Calculations on Hf4InSiC2 (space group P-6m2, No. 187) with DFT (r2SCAN) yield a reflectance (450 nm) of 45 %, a reflectance (550 nm) of 50 %, a reflectance (633 nm) of 56 % and a reflectance (650 nm) of 56 %.
With DFT (r2SCAN), we obtain for KCd(OCN)3 (space group Pnma, No. 62) an electrons per atom (filled shells, K 3p) of 6.0, a band centre from the valence band top (filled shells, K 3p) of -11.23 eV, an electrons per atom (filled shells, Cd 4d) of 10, a band centre from the valence band top (filled shells, Cd 4d) of -6.30 eV, an electrons per atom (filled shells, C 2p) of 1.8 and a band centre from the valence band top (filled shells, C 2p) of -4.74 eV.
Calculations on C26H32N2O8 (space group P-1, No. 2) with hybrid DFT (HSE06) yield a theoretical least direct gap of 4.25 eV and a theoretical band gap with spin-orbit coupling of 4.25 eV.
Calculations on CrAsS3 (space group Pnma, No. 62) with r2SCAN+rVV10 yield a distance to the next valence band of its spin of 0.12 eV.
With r2SCAN+U, we obtain for Ti2SnTaO8 (space group Cmmm, No. 65) an elastic constant (C44) of 116 GPa, an elastic constant (C55) of 110 GPa and an elastic constant (C66) of 50.1 GPa.
With r2SCAN+rVV10, we obtain for C4H4N6S4Zn (space group P212121) a theoretical band gap of 3.31 eV.
With DFT (r2SCAN), we obtain for MnPt14Cu (space group P4/mmm) a formation energy of -0.16 eV per atom.
Calculations on CsTlTiF6 (space group P312, No. 149) with DFT (r2SCAN) yield a formation energy of -3.22 eV per atom.